According to rVV10, C<sub>18</sub>H<sub>12</sub>Cl<sub>4</sub> (P-1) (remark: doubtful: the cell isn't fully relaxed) has a m<sub>h</sub>* (harmonic average over directions) of 0.973 mₑ.